First-principles data

bare Si(100), with buckled dimers (p(2×2)), N atom (in C9H24HfN3; bonded to 2 C and Hf; one of 2 alike) of the adsorbed product of the step Hf(NEtMe)4 → Hf(NEtMe)3* + NEtMe*, coverage 0.85 per nm² by r2SCAN ΔSCF on r2SCAN+rVV10 geometries (remark: its lab check passed, but had no case like this; the product may have lower forms) -> N 1s core-electron binding energy (CEBE) from the adsorbate-free substrate's vacuum level on a scale anchored to one measured line 403.44 eV
dissociation of adsorbed NiHCl into adsorbed NiCl and H on the Al/Ni-terminated NiAl(110) surface by harmonic transition-state theory on RPBE//rev-vdW-DF2 -> lg(k_fwd/s⁻¹) at 200 °C 10.4, lg(k_fwd/s⁻¹) at 300 °C 10.9, lg(k_fwd/s⁻¹) at 400 °C 11.3, log10 of the backward rate constant in site⁻¹ s⁻¹ at 300 °C and unit coverages 11.5
the gas-phase dissociative electron attachment e⁻ + AuCl(PH3) → Au(PH3)⁻ + Cl by B2GP-PLYP-D3(BJ)//ωB97X-D3(BJ) (remark: not checked against measurements) -> thermodynamic energy threshold E_thr at 0 K 2.96 eV
a-In-Ga-O (cation ratio In:Ga = 1:5), Ga atom (bonded to 4 O; 3.86 Å from the defect) at an O vacancy holding one H (charge -1; as H on metal; the missing O was bonded to 3 Ga; nearest metals Ga at 1.8 Å, Ga at 1.9 Å, Ga at 2.2 Å, Ga at 3.3 Å and Ga at 3.9 Å) by r²SCAN (remark: not checked against measurements; a learned potential made the glass; metals trap two of the electrons, and in HSE06 such forms are almost never as stable as charge +1; without the cell's charged background, about 0.2 eV higher per unit of positive charge; with the core hole its sign may differ) -> initial-state Ga 1s core-level shift (CLS) from the mean Ga binding energy in the defect-free film 0.51 eV, initial-state Ga 1s core-level binding energy shift relative to the same atom in the defect-free structure 0.09 eV
amorphous Al2O3 with 7.2 OH per nm², reaction [C2H3O2]* + Mo(C6H6)2 → [C2H3O2]Mo(C6H6)* + C6H6 at a full inhibitor layer of acetic acid (bound by AcOH + OH* → C2H3O2* + H2O; 5.4 per nm²), 1.11 nm² cell by optB88-vdW//r2SCAN+rVV10 (remark: not checked against measurements; a structure isn't fully relaxed; from a constrained structure, not a true saddle; one patch of a glass that a learned potential made; the reference layer relaxed to a lower form; the slab has a lower form) -> apparent activation energy relative to the separated reactants 0.76 eV
amorphous indium gallium zinc oxide with an atomic ratio of In:Ga:Zn = 4:2:3, O atom (bonded to 3 In; 3.10 Å from the defect) at interstitial H (charge -1; as H on metal; nearest metals In at 1.9 Å, In at 2.1 Å, In at 3.0 Å, Zn at 3.3 Å and Ga at 3.6 Å) by r²SCAN (remark: such values missed their lab check; a learned potential made the glass; usually not the lowest form at this charge) -> C_Q(¹⁷O) 5.05 MHz, η (EFG) 0.17
lone yttrium atom on a free-standing one-layer 1H-NbS2 membrane with one vacant S column (two S atoms missing) by rev-vdW-DF2 (remark: the same calculation in r2SCAN+rVV10 missed its lab check; a lower state that displaces an atom of the sheet isn't counted) -> binding strength at the deepest site, measured from the isolated atom (positive if bound) 6.58 eV, energy relative to bulk Y at its deepest site -2.35 eV, ΔE_min (ref. adatom on pristine sheet) 0.61 eV
neutral Mg atom interacting with a neutral Br atom in vacuum, energies in the center-of-mass system, classical scattering by the repulsive branch of the lowest state identified by scalar-relativistic CCSD(T) (remark: not checked against measurements; the basis may hold a barely bound electron too tightly) -> momentum transfer cross-section σ_mt at a collision energy of 300 eV 1.88 Å², momentum transfer cross-section σ_mt at a collision energy of 1000 eV 0.932 Å², momentum transfer cross-section σ_mt at a collision energy of 3000 eV 0.423 Å²
the gas-phase reaction Al(NEtMe)3 + NH3 → Al(NH2)(NEtMe)2 + HNEtMe by transition-state theory on ωB97M-V//PBE0-D3(BJ) (remark: not checked against measurements; the saddle lies below the separated products; the reactants first form a complex; the barrier from the reactants' complex may be much higher) -> log10(k′/s⁻¹), with k′ the pseudo-first-order rate constant at 100 Pa co-reactant and 200 °C 5.0, log10(k′/s⁻¹), with k′ the pseudo-first-order rate constant at 100 Pa co-reactant and 300 °C 4.5, log10(k′/s⁻¹), with k′ the pseudo-first-order rate constant at 100 Pa co-reactant and 400 °C 4.1
cyclo[CH2CH2CHCHCH] adsorbed on silicon-terminated C54-TiSi2(111) by r2SCAN+rVV10//rev-vdW-DF2 (remark: the same calculation in rev-vdW-DF2 missed its lab check) -> ΔE_form (ref. CH4(g) and H2(g)) 5.31 eV
gas-phase EI fragmentation MoO2Cl + e⁻ → [MoO2]⁺ + Cl + 2e⁻ by ωB97M-V//ωB97X-D3(BJ) (remark: not checked against measurements) -> thermodynamic energy threshold E_thr at 0 K 13.17 eV
self-adatom on the (311) surface of face-centered cubic rhodium, extended 165-site supercell, bulk-truncated surface by RPBE (remark: the same calculation in r2SCAN missed its lab check) -> migration barrier parallel to [0-11] 0.63 eV, diffusion barrier E_m perpendicular to [0-11] 1.33 eV
a-In-Zn-O (cation ratio In:Zn = 1:3), Zn atom (bonded to 5 O at 1.94 to 2.15 Å), undefected host, quenched structure no. 2 by LAK on r2SCAN geometries (remark: such values missed their lab check; a learned potential made the glass) -> ⁶⁷Zn quadrupolar coupling constant C_Q -14.6 MHz
cyclo-[CH(CH2CH3)CH2CH2CH2CH2] on Al-terminated RuAl(100) by r2SCAN+rVV10//rev-vdW-DF2 (remark: the same calculation in rev-vdW-DF2 missed its lab check on binding energies) -> harmonic-oscillator adsorption free energy at 10 Pa, 200 °C 0.66 eV, harmonic-oscillator adsorption free energy at 10 Pa, 300 °C 0.91 eV, harmonic-oscillator adsorption free energy at 10 Pa, 400 °C 1.16 eV
S-doped SnO2 (P42/mnm, 2.08% of O sites substituted, 1.1×10²¹ cm⁻³), periodic array of neutral dopants, at the undoped r2SCAN lattice, site symmetry m, no spin-orbit coupling by LAK on r2SCAN geometries (remark: not checked against measurements; another form is close in energy, and other methods may prefer it) -> scattering potential of the dopant for conduction electrons (product of cell volume and r.m.s. matrix element, wave vector change 0.65 Å⁻¹, 1.50 eV from the band edge) 16 eV Å³
protolytic equilibrium [Ag(OH)(H2O)] ⇌ [Ag(OH)2]⁻ + H⁺ in aqueous medium by r2SCAN-D4/SMD//B3LYP-D4 with 12 explicit outer waters (remark: the same calculation in ωB97M-V/SMD missed its lab check; the method's mean absolute error on like measurements is 2.6 log units) -> negative base-10 logarithm of the acid dissociation constant at 25 °C 7.9
an isolated pair of neutral P and Ge atoms, lowest electronic state found, relative to the separate atoms by scalar-relativistic ωB97M-V (remark: not checked against measurements) -> pair potential V(r) at r = 1.1 Å 47.69 eV, pair potential V(r) at r = 1.2 Å 30.53 eV, pair potential V(r) at r = 1.3 Å 18.67 eV, pair potential V(r) at r = 1.4 Å 10.51 eV, pair potential V(r) at r = 1.5 Å 5.010 eV, pair potential V(r) at r = 1.6 Å 1.421 eV
organosilicate glass (SiCOH) with one methyl group to each Si (modelled as Si22C22O33H66), reaction Si-CH3 + NH3 → Si-NH2 + CH4 of one molecule with one Si-CH3 bond, at one 1.84 Å bond picked as typical, with the attacked Si bonded to 3 O and 1 C, and the leaving C to 3 H and 1 Si at angles of 109°, 111° and 113° to the bond, before the molecule comes by r2SCAN+rVV10 (remark: the glass is a bond-switching model) -> Bader charge on the attacked Si atom 3.15 e, Bader charge of the leaving carbon -0.74 e
AlAs (aluminum arsenide) (F-43m), vacancy-type Frank partial dislocation, partial with b = 1/3⟨111⟩ bounding a (111) stacking fault, ξ ∥ ⟨110⟩, lowest-energy core of those found, dipole supercell with cores 17 Å apart by r²SCAN (remark: not checked against measurements) -> Kb²/4π 0.333 eV/Å, average excess volume per unit length of the Al-core and As-core dislocations 2.5 Å³/Å
random bcc W0.917Si0.083 alloy by r²SCAN -> mean q_Bader(W) 0.03 e, mean q_Bader(Si) -0.37 e
wet-etch step in which HF in water breaks the Si-Ge bond of the SiGe cluster model SiH2F-GeH3, 1 M etchant, 3 more waters treated explicitly, associative channel by ωB97M-V/SMD//B3LYP-D4 (remark: this method missed its lab check; ωB97M-V's barriers for Ge and SiGe are far above those from measured etch rates) -> overall free-energy barrier ΔG‡ (25 °C, largest climb from the reactants or any earlier minimum) 70.0 kJ mol⁻¹, log10 of the Eyring rate constant per bond (s⁻¹) at 25 °C and 1 M etchant 0.5, base-10 logarithm of the second-order rate constant per bond in L/(mol·s) from the Eyring equation at 25 °C and infinite dilution 0.5
gas-phase ion-pair dissociation e⁻ + GeCl3Br → GeCl3⁺ + Br⁻ + e⁻ by CCSD(T)//ωB97X-D3(BJ) (remark: not checked against measurements) -> thermodynamic energy threshold E_thr at 0 K 8.40 eV
oxidation of the Si-Ge bond in the SiGe cluster model Si(GeH3)2(OH)-GeH3 by aqueous peracetic acid, 1 M etchant, +3 explicit H2O, multi-step oxidation by LC-ωPBE-D3(BJ)/SMD//B3LYP-D4 (remark: this method missed its lab check; the change with temperature is unreliable; ωB97M-V's barriers for Ge and SiGe are far above those from measured etch rates) -> log10 of the Eyring rate constant per bond (s⁻¹) at 80 °C and 1 M etchant -4.7
reaction Ni(tmeda)* → Ni(CH3N(CH2)CH2CH2N(CH3)CH3)* + H* on Ni/Si-terminated NiSi(111), tmeda: tetramethylethylenediamine by RPBE//rev-vdW-DF2 -> barrier height from the adsorbed reactant to the transition state 1.16 eV
missing oxygen atom in amorphous In-Ga-Zn oxide with In, Ga and Zn in the atomic ratio 5:1:3, simulation cell of 168 atoms, sample ID 5 by r²SCAN (remark: a learned potential made the glass; not checked against measurements) -> all-O-site mean energy relative to the global minimum found, q = +2, each site only locally optimized 1.51 eV, σ_E over all O sites (q = +2, each only locally relaxed) 0.70 eV
N2 molecule at an interstitial site in amorphous InGaZnO with an In:Ga:Zn ratio of 5:1:6, site-averaged next to voids, Fermi level at E_c, reference state: gaseous N2 by HSE06 (relaxed in HSE06) (remark: a learned potential made the glass; not checked against measurements; without dispersion) -> defect formation energy, q = 0 1.48 eV
InF3(01-12) surface, reaction InH2* + F* + SiH4(g) → InH3* + SiH3F(g) at a top In atom (originally bonded to 6 F), surface unit cell of 1.17 nm² by rev-vdW-DF2//r2SCAN+rVV10 (remark: not checked against measurements; a state may be metastable) -> reaction energy ΔE for taking up the ligand -0.17 eV
(111) surface of iridium with 25% of its fcc hollows occupied by oxygen in a 2×2 superstructure, O atom (bonded to 3 Ir of the surface) of reacted N2O (split into N2 (on Ir) and O (on Ir)), θ = 0.98 nm⁻² by r2SCAN ΔSCF on r2SCAN+rVV10 geometries (remark: not checked against measurements; other products may be lower) -> O 1s core-level shift (CLS) from O bound to N in gas-phase N2O after conversion to the vacuum scale by adding the adsorbate-free surface's work function -6.26 eV, ΔBE_initial(O 1s) vs. O bonded to N in N2O(g), with Φ of the adsorbate-free surface added -0.24 eV, final-state effect on the O 1s core-electron binding energy shift from O bonded to N in gaseous N2O, with energy scales aligned by adding the adsorbate-free surface's work function -6.02 eV
diffusion of the Cu self-interstitial along the coincidence interface of Al-terminated θ-CuAl2(001) with two sheets of graphene, supercell with 3:20 surface unit cells, rotation angle 15°, in-plane strains in graphene of 3.5% and -0.4% by RPBE+D4 (remark: the same calculation in r2SCAN missed its lab check; an idealized interface; its dispersion energy is unsure) -> E_segr vs the same defect in bulk CuAl2 (<0 = bound) -0.67 eV
tetragonal (P42/nmc) Hf0.25Zr0.75O2 doped with 6.25 at.% Ce (cation basis), stress-free, Zr23Hf7Ce2O64 SQS supercell, one configuration by LDA -> min(a_pc, b_pc, c_pc) 5.045 angstrom, pseudocubic lattice parameter b_pc, with a_pc ≤ b_pc ≤ c_pc 5.051 angstrom, longest edge of the pseudocubic cell 5.120 angstrom
Ge3≡Ge• dangling bond near the HfO2/Ge(001) interface, 0.7 Å into the Ge from interface 2, the lower (001) face of Ge against HfO2, total charge 0, reaction: Ge• + H2 → Ge-H + H by LC-ωPBE (remark: one path at one site in one model; the released atom ends up bonded, not free; an end point may not be fully relaxed; may include a change elsewhere in the stack; more than one step, with one saddle converged; not checked against measurements) -> transition-state energy, E_TS, with the bare neutral dangling bond and H2 in the gas phase as the energy zero 1.13 eV
diamond-cubic germanium (Fd-3m), germanium interstitial (Ge_i), at the measured lattice, charge +1, spin 1/2, about Cs symmetry, nucleus: Ge with 4 Ge at 2.41 to 2.55 Å, part of the defect and with the most spin by PBEsol on HSE06 geometries (remark: this charge is never the stable one) -> spin density integrated over the atom's Voronoi cell 0.284 electrons